{"compound": "H-passivated Si(111) (one H per top-layer Si) after substitution of Br for H at 5.2 nm⁻²", "system": "recoil ejection of SiBr from the surface, COM kick to SiBr along the outward normal, E_recoil = 16.42 eV, 3 Si-Si bonds to slab, group's Si at depth 2.23 Å from topmost atom, A_cell = 1.15 nm², T = 0 K, one run", "method": "r2SCAN molecular dynamics", "magnetic moment within the SiBr's atomic spheres (at 9.63 fs) [μB]": 0.00, "magnetic moment within the SiBr's atomic spheres (at 19.78 fs) [μB]": 0.00, "magnetic moment within the SiBr's atomic spheres (at 30.3 fs) [μB]": 0.00, "magnetic moment within the SiBr's atomic spheres (at 41.35 fs) [μB]": 0.00, "magnetic moment within the SiBr's atomic spheres (at 54.94 fs) [μB]": 0.00, "magnetic moment within the SiBr's atomic spheres (at 67.28 fs) [μB]": 0.15}